{"formula": "MoOBr2 adsorbed on Mo(110) precovered with 8.0 O per nm²", "case": "1.12 nm² cell", "xc": "rev-vdW-DF2", "remark": "this method missed its lab check on clean surfaces", "adsorption energy (negative if bound) [eV]": -3.97}
{"formula": "In-Ga-Zn oxide (amorphous, 2:1:2 metal atomic ratio)", "case": "In atom (bonded to 6 O; 3.94 Å from the defect) at interstitial H (charge -1; as H on metal; nearest metals In at 1.9 Å, In at 2.0 Å, Zn at 3.1 Å, Zn at 3.2 Å and In at 3.3 Å)", "xc": "LAK on r2SCAN geometries", "remark": "such values missed their lab check, which had only other elements; a learned potential made the glass; the structure isn't a minimum in HSE06; usually not the lowest form at this charge", "quadrupole coupling C_Q of ¹¹⁵In [MHz]": -212}